DFT results

a single Ni adatom on Ir(111) under 3% of biaxial compression; RPBE (remark: not checked against measurements); activation energy for adatom hopping along the easiest direction: 0.194 eV
single Ti atom adsorbed on Cu(110) at a biaxial strain of −3%; GGA-PBEsol (remark: not checked against measurements; the adatom is metastable, as it's lower once it enters or rearranges the surface); activation energy for adatom hopping along the easiest direction: 0.080 eV; second-lowest directional hopping barrier for surface diffusion: 1.743 eV; exchange diffusion barrier with a surface atom: 0.080 eV
single Co adatom on Mo(110) with Sb in a quarter of its top layer; RPBE (remark: not checked against measurements; the adatom is metastable, as it's lower once it enters or rearranges the surface; functionals disagree on its spin; the added element's arrangement is assumed); activation energy for adatom hopping along the easiest direction: 0.877 eV; exchange diffusion barrier with a surface atom: 0.244 eV